First-principles data

Co$_3$CuNi$_3$ (Cm, no. 8) by EAM (force field) -> shear modulus (Hill average) 72.78 GPa, Young's modulus (Hill average) 191.3 GPa, Poisson's ratio (Hill average) 0.314, longitudinal speed of sound in a polycrystal 5.503 km/s, transverse speed of sound in a polycrystal 2.864 km/s, elastic Debye temperature 427.3 K
ordered Rb$_{0.5}$Cs$_{0.5}$O$_3$ (Cmmm, no. 65) by MACE-MPA-0 (machine-learned potential) (remark: doubtful: it relaxed to a cell whose proportions differ from the given one's by over 8%) -> shear modulus (Hill average) 5.17 GPa, Young's modulus (Hill average) 13.89 GPa, Poisson's ratio (Hill average) 0.342, longitudinal speed of sound in a polycrystal 2.643 km/s, transverse speed of sound in a polycrystal 1.295 km/s, elastic Debye temperature 156.6 K
ordered In$_{0.8}$Ga$_{0.2}$P$_{0.8}$Sb$_{0.2}$ (Imm2, no. 44) by DFT (PBEsol) -> shear modulus (Hill average) 29.63 GPa, Young's modulus (Hill average) 76.78 GPa, Poisson's ratio (Hill average) 0.295, Vickers hardness (empirical estimate) 4.475 GPa, longitudinal speed of sound in a polycrystal 4.533 km/s, transverse speed of sound in a polycrystal 2.442 km/s
MoRhTi$_2$ (Fm-3m, no. 225) by PET-OMat-S (machine-learned potential) -> shear modulus (Hill average) 71.84 GPa, Young's modulus (Hill average) 190.8 GPa, elastic constant C11 326.4 GPa, elastic constant C12 113.9 GPa, elastic constant C44 55.02 GPa, Poisson's ratio (Hill average) 0.328
MoTaW$_6$ (Cmmm, no. 65) by hybrid DFT (HSE06) -> shear modulus (Hill average) 153.4 GPa, Young's modulus (Hill average) 394.8 GPa, Poisson's ratio (Hill average) 0.287, longitudinal speed of sound in a polycrystal 5.351 km/s, transverse speed of sound in a polycrystal 2.925 km/s, elastic Debye temperature 385.6 K
MgN$_4$Zr$_3$ (I4/mmm, no. 139) by MACE-MPA-0 (machine-learned potential) -> shear modulus (Hill average) 134.1 GPa, Young's modulus (Hill average) 331.4 GPa, elastic constant C11 400.3 GPa, elastic constant C12 120.4 GPa, elastic constant C13 114.4 GPa, elastic constant C33 380.0 GPa
Cs2Ca2PAs (I-4m2) by MACE-MPA-0 (machine-learned potential) -> shear modulus (Hill average) 10.78 GPa, Young's modulus (Hill average) 27.64 GPa, highest zone-centre vibration of the computed cell 243.2 cm⁻¹, energy relative to the P4mm order 0.092 meV/atom, Poisson's ratio (Hill average) 0.281, longitudinal speed of sound in a polycrystal 3.166 km/s
In$_2$N$_4$ScY (I-4m2, no. 119) by PET-MAD-S 1.6 (machine-learned potential) -> shear modulus (Hill average) 106.2 GPa, Young's modulus (Hill average) 267.4 GPa, elastic constant C11 303.6 GPa, elastic constant C12 107.8 GPa, elastic constant C13 134.2 GPa, elastic constant C33 307.6 GPa
Ag$_3$Cu (Pmmn, no. 59) by EAM (force field) -> shear modulus (Hill average) 32.85 GPa, Young's modulus (Hill average) 89.88 GPa, Poisson's ratio (Hill average) 0.368, longitudinal speed of sound in a polycrystal 3.967 km/s, transverse speed of sound in a polycrystal 1.814 km/s, elastic Debye temperature 241.1 K
GaIn$_2$PtZr$_4$ (I4mm, no. 107) by PET-MAD-S 1.6 (machine-learned potential) -> shear modulus (Hill average) 35.34 GPa, Young's modulus (Hill average) 94.60 GPa, highest zone-centre vibration of the computed cell 230.9 cm⁻¹, energy relative to the I4/mmm order -0.582 meV/atom, Poisson's ratio (Hill average) 0.339, longitudinal speed of sound in a polycrystal 4.055 km/s
monoclinic C$_5$Nb$_6$ by SevenNet-l3i5 (machine-learned potential) -> shear modulus (Hill average) 124.8 GPa, Young's modulus (Hill average) 317.7 GPa, Poisson's ratio (Hill average) 0.273, longitudinal speed of sound in a polycrystal 7.298 km/s, transverse speed of sound in a polycrystal 4.079 km/s, elastic Debye temperature 583.6 K
CuN$_2$O$_8$Sr$_2$ (C2/m, no. 12) by MACE-MPA-0 (machine-learned potential) -> shear modulus (Hill average) 21.21 GPa, Young's modulus (Hill average) 56.64 GPa, Poisson's ratio (Hill average) 0.335, longitudinal speed of sound in a polycrystal 4.845 km/s, transverse speed of sound in a polycrystal 2.412 km/s, elastic Debye temperature 335.7 K
HgNa$_2$SSe$_3$Si (Cm, no. 8) by MACE-MPA-0 (machine-learned potential) -> shear modulus (Hill average) 8.81 GPa, Young's modulus (Hill average) 23.50 GPa, Poisson's ratio (Hill average) 0.334, longitudinal speed of sound in a polycrystal 2.876 km/s, transverse speed of sound in a polycrystal 1.437 km/s, elastic Debye temperature 161.1 K
Hg2CuTi-type FeGaTi$_2$ by PET-OMat-S (machine-learned potential) -> shear modulus (Hill average) 36.93 GPa, Young's modulus (Hill average) 101.6 GPa, elastic constant C11 155.9 GPa, elastic constant C12 125.5 GPa, elastic constant C44 65.90 GPa, Poisson's ratio (Hill average) 0.375
Co$_3$Pd$_5$Ti (Imm2, no. 44) by EAM (force field) -> shear modulus (Hill average) 54.67 GPa, Young's modulus (Hill average) 148.9 GPa, Poisson's ratio (Hill average) 0.362, longitudinal speed of sound in a polycrystal 5.034 km/s, transverse speed of sound in a polycrystal 2.342 km/s, elastic Debye temperature 325.7 K
Co$_4$NbPt (F-43m, no. 216) by MACE-MPA-0 (machine-learned potential) -> shear modulus (Hill average) 88.09 GPa, Young's modulus (Hill average) 232.9 GPa, elastic constant C11 332.5 GPa, elastic constant C12 160.5 GPa, elastic constant C44 89.51 GPa, Poisson's ratio (Hill average) 0.322
RbSbF4 (C2) by SevenNet-0 (machine-learned potential) -> shear modulus (Hill average) 5.60 GPa, Young's modulus (Hill average) 14.59 GPa, Poisson's ratio (Hill average) 0.303, longitudinal speed of sound in a polycrystal 2.303 km/s, transverse speed of sound in a polycrystal 1.224 km/s, elastic Debye temperature 147.7 K
Ni$_2$PtTi (P4/mmm, no. 123) by PET-OMat-S (machine-learned potential) -> shear modulus (Hill average) 104.7 GPa, Young's modulus (Hill average) 270.1 GPa, elastic constant C11 316.9 GPa, elastic constant C12 175.3 GPa, elastic constant C13 161.8 GPa, elastic constant C33 303.1 GPa
Co$_2$La$_2$Mg (Cmmm, no. 65) by SevenNet-l3i5 (machine-learned potential) -> shear modulus (Hill average) 9.10 GPa, Young's modulus (Hill average) 25.56 GPa, Poisson's ratio (Hill average) 0.404, longitudinal speed of sound in a polycrystal 3.087 km/s, transverse speed of sound in a polycrystal 1.241 km/s, elastic Debye temperature 145.9 K
Al$_2$Cu$_3$Pt$_2$ (R3m, no. 160) by PET-OMAD-S (machine-learned potential) -> shear modulus (Hill average) 62.36 GPa, Young's modulus (Hill average) 165.6 GPa, elastic constant C11 246.1 GPa, elastic constant C12 124.5 GPa, elastic constant C13 98.43 GPa, elastic constant C33 306.5 GPa
Ca$_2$GaLi$_4$Zn$_3$ (P-4m2, no. 115) by MACE-MPA-0 (machine-learned potential) -> shear modulus (Hill average) 10.35 GPa, Young's modulus (Hill average) 27.64 GPa, elastic constant C11 35.51 GPa, elastic constant C12 20.53 GPa, elastic constant C13 26.00 GPa, elastic constant C33 38.46 GPa
Fr2NaLiTe2 (P-4m2) by PET-MAD-S 1.6 (machine-learned potential) -> shear modulus (Hill average) 5.76 GPa, Young's modulus (Hill average) 15.17 GPa, elastic constant C11 23.91 GPa, elastic constant C12 8.50 GPa, elastic constant C13 11.07 GPa, elastic constant C33 16.67 GPa
Ag$_4$AuCoSn$_6$ (P-3m1, no. 164) by MACE-MPA-0 (machine-learned potential) -> shear modulus (Hill average) 14.45 GPa, Young's modulus (Hill average) 40.13 GPa, elastic constant C11 75.20 GPa, elastic constant C12 60.29 GPa, elastic constant C13 44.07 GPa, elastic constant C33 91.95 GPa
Nb4CrB6 (Cmmm) by PET-OMat-S (machine-learned potential) -> shear modulus (Hill average) 182.4 GPa, Young's modulus (Hill average) 445.3 GPa, Poisson's ratio (Hill average) 0.220, longitudinal speed of sound in a polycrystal 8.530 km/s, transverse speed of sound in a polycrystal 5.109 km/s, elastic Debye temperature 767.3 K